Calculated properties

Task: estimate the BLYP result for a (001)-oriented surface of orthorhombic Ga2Os [Fddd] (10.9 Å thick layer) (remark: doubtful: it includes the strain energy of another functional's geometry).
Answer: surface energy 1.0 J/m2